Simulation summary

Formula  Space group  System  Theory  Remark  Result
Ta4N5  I4/m  solute La atoms, rich limits from the elemental reference phases or the onset of spontaneous vacancy formation, neglecting secondary compound phases  r2SCAN  not checked against measurements; this route is in doubt  activation energy for interstitial diffusion at equilibrium under Ta-rich conditions, referenced to the most stable site 5.25 eV; activation energy for interstitial diffusion at equilibrium under N-rich conditions, referenced to the most stable site 7.21 eV
amorphous Ga-Zn-O with Ga:Zn = 5:1  -  O atom (bonded to 3 Ga; 2.40 Å from the defect) at an O vacancy (charge +2; the missing O was bonded to 3 Ga; nearest metals Ga at 1.9 Å, Ga at 2.6 Å, Ga at 2.8 Å, Ga at 3.0 Å and Ga at 3.0 Å)  r2SCAN  such values missed their lab check; a learned potential made the glass; includes a lasting rearrangement of the glass  ¹⁷O quadrupolar coupling constant C_Q 3.85 MHz; EFG asymmetry parameter η 0.29
InP  -  C dopant on a P site next to a Si dopant on an In site, charge 0, C3v symmetry, local vibrational mode: the 5th highest of 6 found about its light atoms, in a phonon gap  r2SCAN  further local modes may be missing  fraction of the mode's kinetic energy localized on the defect's Si atom 0.27; maximum kinetic energy distribution (KED) fraction among the 3 phosphorus atoms 2.37 Å from the defect's silicon 0.17; kinetic energy fraction of the mode localized on the 2nd largest contributor of the 3 P neighbors at 2.37 Å from the defect Si 0.14; mode KE fraction on one P at 2.37 Å from defect Si (3rd highest of 3 values) 0.14; fraction of the mode's kinetic energy localized on the defect's C atom 0.06; fractional contribution to the mode's kinetic energy from the largest contributor of 3 indium atoms 2.31 Å from the defect's carbon 0.04
diffusion of the interstitial O along the coincidence interface of IrAl(110) with O-terminated α-quartz SiO2(0001)  -  coincidence-site match of 10:6 surface cells, θ = 0°, SiO2 strain 1.4%, -0.6%  r2SCAN  this method missed its lab check; an idealized interface; metastable, as the host can rebuild around the defect  barrier height for diffusive migration along [001] 1.70 eV; barrier height for diffusive migration along [1-10] 1.68 eV; excess migration barrier over bulk for the easiest direction 1.43 eV; migration barrier in the easiest direction minus the bulk's, plus the segregation energy -2.44 eV
SiHI2–H bond-breaking step SiH2I2* → SiHI2* + H* on Si-terminated t-MoSi2(112) with 1.8 C6H6 nm⁻² preadsorbed  -  periodic surface cell of 1.65 square nanometres  harmonic transition-state theory on optB88-vdW//rev-vdW-DF2  the same calculation in rev-vdW-DF2 missed its lab check on clean surfaces' barriers; an adsorbed state may be short-lived  log10(k_rev/s⁻¹) at 300 °C, per site at unit coverages 1.9
CF2 adsorbed on GaN(10-10), with one F on each top Ga and one H on each top N  -  coverage 1.01 per nm², intact  r²SCAN+rVV10  at best metastable, as a reacted form is lower in r2SCAN+rVV10; a bond of the surface opens  net Bader charge of the adsorbate -0.13 e; change in vacuum level on adsorption 0.39 eV
O interstitial near the amorphous Al2O3/amorphous InGa3Zn2O8 interface  -  in a-Al2O3, 2.4 Å from interface 1, nearest neighbours 3 Al + 1 O (q = 0) and 4 Al (q = -2), E_F at the top of the a-InGa3Zn2O8 valence band, vs. O2 molecules  r2SCAN  one site in one model; not checked against measurements  formation energy for a defect charge of 0 0.68 eV; formation energy for a defect charge of -1 2.16 eV; formation energy for a defect charge of -2 3.46 eV
cubic BAs  -  Si dopant on a B site next to an interstitial H atom, charge 0, C3v symmetry, local vibrational mode: the 2nd highest of 4, a bend or wag of H across its bond to Si, 2-fold degenerate  r2SCAN  -  change in harmonic wavenumber upon deuteration at the defect's H site -314.1 1/cm; harmonic H/D frequency ratio with the defect's H replaced by D 1.401
TiAl  P4/mmm  freestanding 1.16-nm-thick (111)-oriented thin film, 5-atomic-layer film, indexed in the four-atom cell setting  r2SCAN  this method missed its lab check on elements' work functions; magnetic here, unlike the bulk, perhaps spuriously  work function 4.34 eV
bare (-111) surface of monoclinic HfO2  -  F atom (in F3S; bonded to S, and to Hf of the surface; F-S 1.82 Å, F-surface Hf 2.25 Å) of reacted SF4 (split into F3S (on Hf and O) and F (on Hf)), at a coverage of 0.76/nm²  r²SCAN+rVV10  other products may be lower  vertical position with respect to the top non-H surface atom prior to adsorption 1.2 angstrom
O vacancy near the interface of SiO2 on a Si0.75Ge0.25(001) layer strained to the Si lattice  -  5.7 Å into the amorphous SiO2 from interface 1, total charge 0, reaction: Si-Si + HF → Si-F + H-Si  r²SCAN+rVV10  one path at one site in one model; the reactants have a lower arrangement; not checked against measurements  ΔE_IS vs. neutral site + HF(g) -0.21 eV
otherwise adsorbate-free InAs(110) surface  -  reaction AsH2C(CH3)3(g) + Cl* → AsHC(CH3)3* + HCl(g) (exchange with a surface group; the molecule's H atom bonds to the surface group's Cl atom, and the rest of the molecule stays on the surface) at a surface In atom, adjacent As-H group, surface supercell of 1.57 nm²  r²SCAN+rVV10  not checked against measurements; a lower path may exist; no saddle was found; the barrier may be largely the molecule's release from another site  surface reaction barrier from the adsorbed reactant, E_act 1.81 eV
protonolysis reaction BBr2I(g) + HI(g) → BBrI2(g) + HBr(g)  -  -  ωB97X-D3(BJ)  -  298 K reaction entropy at 1 bar -0.2 J/(mol K); zero-point vibrational energy contribution to the heat of reaction 0.9 kJ/mol
short-circuited MoN(0001)/ZrO2(001)/MoN(0001) capacitor with a polar Pca2_1 film and N-terminated electrodes  -  8 cation layers thick, NiAs-type MoN strained to match the film, abrupt interfaces, single domain, polarization referenced to cubic fluorite  PBEsol on r²SCAN+rVV10 geometries  not checked against measurements; the electrode is strained by up to 7.6%; an electrode reconstructed  internal electric field along the film normal (positive along the polarization) 9.4 MV/cm
gaseous Co(MeCp)(CO)  -  name: carbonyl(methylcyclopentadienyl)cobalt  G0W0@ωB97X-D3(BJ)//ωB97X-D3(BJ)  not checked against measurements  ionization energy of occupied level 13, counted from the highest, degenerate levels grouped 12.7 eV; ionization energy of occupied level 14, counted from the highest, degenerate levels grouped 12.8 eV; ionization energy of occupied level 15, counted from the highest, degenerate levels grouped 13.4 eV; ionization energy of occupied level 16, counted from the highest, degenerate levels grouped 13.5 eV; ionization energy of occupied level 17, counted from the highest, degenerate levels grouped 13.6 eV; ionization energy of occupied level 18, counted from the highest, degenerate levels grouped 14.4 eV
gaseous BMe2(dmp)  -  name: (3-dimethylaminopropyl)dimethylborane  binary-encounter-Bethe (BEB) theory on G0W0 levels//ωB97X-D3(BJ)  not checked against measurements  electron-impact ionisation rate coefficient for Maxwellian electrons at kT = 2 eV 5.9e-16 m³/s; electron-impact ionisation rate coefficient for Maxwellian electrons at kT = 3 eV 5e-15 m³/s; electron-impact ionisation rate coefficient for Maxwellian electrons at kT = 5 eV 3.4e-14 m³/s; electron-impact ionisation rate coefficient for Maxwellian electrons at kT = 10 eV 1.8e-13 m³/s
amorphous In-Zn-O with In:Zn = 2:1  -  Zn atom (bonded to 4 O; to 5 O without the defect; 2.46 Å from the defect) at an O vacancy holding two H (charge 0; as two H on metals; the missing O was bonded to 3 In and 1 Zn; nearest metals In at 2.0 Å, In at 2.1 Å, In at 2.4 Å, Zn at 2.7 Å and In at 3.3 Å)  r2SCAN  such values missed their lab check; a learned potential made the glass  C_Q(⁶⁷Zn) 30.3 MHz; EFG asymmetry parameter η 0.74
reaction MoO2(acac)2* → MoO2(acac)* + acac* on Mo(110) precovered with 11.4 Si per nm²  -  1.75 nm² cell, acac: acetylacetonate  harmonic transition-state theory on rev-vdW-DF2  this method missed its lab check on clean surfaces' barriers; the barrier may be too high, as the path starts above the reactants' lowest state; DFT didn't follow the whole path; may be too fast, as any rise to the separated fragments isn't counted  log10(k_f/s⁻¹) at 200 °C 1.9; log10(k_f/s⁻¹) at 300 °C 3.7; log10(k_f/s⁻¹) at 400 °C 4.9; base-10 logarithm of the reactive sticking coefficient at 300 °C 0.0
gaseous InH(OH)2  -  name: hydridodihydroxoindium  binary-encounter-Bethe (BEB) theory on Hartree-Fock orbitals with an ωB97M-V threshold  not checked against measurements  total ionisation cross section σ_ion for 12 eV electrons 0.0761 Å²
gas-phase reaction Rh(hfac)(CO)2 + N2H4 → Rh(NH2NH)(CO)2 + Hhfac  -  Hhfac: hexafluoroacetylacetone (enol), hfac: hexafluoroacetylacetonate  PBE0-D3(BJ)//ωB97X-D3(BJ)  the same calculation in ωB97M-V missed its lab check on activation energies; DFT didn't confirm the whole path  relative enthalpy ΔH of the singlet TS in step 1 of 2 at 298 K (separated reactants as zero) 16.1 kJ/mol
zinc-blende BP  F-43m  Br on P's site  r²SCAN with HSE06 band edges  -  (2+/1+) CTL above the VBM 0.87 eV; (2+/1+) CTL below the CBM 1.10 eV; (1+/0) CTL above the VBM 1.49 eV; (1+/0) CTL below the CBM 0.47 eV
CH3C* → CH3* + C* on Ir(100)  -  -  r²SCAN+rVV10//rev-vdW-DF2  not checked against measurements  ΔE_rxn (species adsorbed separately) 0.27 eV
α-Al2O3  R-3c  As dopant on an O site, spin state with total moment 0 μB for defect charge +1 and 1 μB for defect charge 0  HISS  -  mass-weighted atomic displacement between the relaxed +1 and 0 charge states 6.81 amu^½ Å; maximum atomic displacement between charge states +1 and 0 0.68 angstrom
B-Nb2O5  C2/c  Au dopant on a Nb site  r2SCAN  the spin is unsure  N_unpaired (q = +4) 2; N_unpaired (q = +3) 1; N_unpaired (q = 0) 0.0; N_unpaired (q = -2) 0.0; N_unpaired (q = -3) 1; N_unpaired (q = -4) 0.0
amorphous InGaZnO4 with 6.9 OH per nm²  -  band of the Si-H stretch of SiH3 bonded to O (the highest in wavenumber of 3 such; one mode per cell) at the reacting site before the step O-SiH3* + H2O → O-SiH2(OH)* + H2 (earlier: SiH3(NiPr2) binds at O-H and loses NiPr2 as HNiPr2), 1.2 nm² cell  PBEsol  one small patch, and a learned potential made the glass  average length of the bonds undergoing the stretching vibration 1.496 angstrom
gas-phase dissociation Mn(iPr-amd)2⁻ → Mn(iPr-amd)⁻ + iPr-amd  -  iPr-amd: N,N'-diisopropylacetamidinato  ωB97M-V//ωB97X-D3(BJ)  not checked against measurements; the ion is at best metastable  0 K dissociation energy 3.06 eV
bare Ru(0001)  -  band of the rock of CH3 bonded to C (mixed with the antisymmetric N-C stretch of CH bonded to two C and N; the highest in wavenumber of 5 such; 2 modes per cell) at the reacting site after the step SiH3(NiPr2) → SiH3* + NiPr2*, 1.0 nm² cell  rev-vdW-DF2  not checked against measurements; the product may have lower forms  infrared intensity per cell for polarization perpendicular to the surface 1.2 km/mol
amorphous In-Zn-O with In:Zn = 1:1  -  O atom (bonded to 2 In and 1 Zn; 3.17 Å from the defect) at interstitial H (charge +1; as a hydroxyl; nearest metals In at 2.6 Å, In at 2.7 Å, In at 2.8 Å, Zn at 3.0 Å and In at 3.1 Å)  HSE06 on r²SCAN geometries  such values missed their lab check; a learned potential made the glass  ¹⁷O quadrupolar coupling constant C_Q 2.63 MHz
alpha-quartz GeO2  P3121  Ti dopant on a Ge site, charge +1, spin 1/2, about C1 symmetry, nucleus: O with 1 Ge at 1.76 Å and 1 Ti at 1.76 Å, 2.88 Å from the atom with the most spin  r²SCAN on HSE06 geometries  a lower, rearranged state exists  ¹⁷O C_Q -4.42 MHz; spin density integrated over the atom's Voronoi cell 0.044 electrons
gas-phase dissociation Te(OiPr)2⁻ → Te(OiPr)⁻ + OiPr  -  -  ωB97M-V//ωB97X-D3(BJ)  not checked against measurements  0 K dissociation energy 1.72 eV
third transition state in the aqueous cleavage of the Si-N bond of Si(NHSiH3)F2-NHSiH3 (a cluster model of silicon nitride) by OH⁻ with N(CH3)4⁺  -  3 further explicit waters, etchant at 1 mol/L, its parts already together, associative path; at this point: Si-N breaks and H transfer  B3LYP-D4/C-PCM  -  Si–N(leaving group) distance 2.072 angstrom; abs(ν_imag) 334 1/cm
non-crystalline In–Ga–Zn oxide with [In]:[Ga]:[Zn] = 1:4:1  -  O atom (bonded to 1 In, 2 Ga and 1 Zn; 3.16 Å from the defect) at an O vacancy holding one H (charge +1; as H on metal; the missing O was bonded to 1 In and 2 Ga; nearest metals Ga at 1.8 Å, Ga at 1.9 Å, In at 2.4 Å, Ga at 3.2 Å and Ga at 3.5 Å)  r2SCAN  such values missed their lab check; a learned potential made the glass  ¹⁷O quadrupolar coupling constant C_Q -4.69 MHz; EFG asymmetry parameter η 0.27